DFT results

Calculations on a 2D sheet of Hf3TiSe8 (space group No. 10) (thickness 1 layer) with r²SCAN+D3(BJ) yield an energy of cleavage of 0.35 J/m².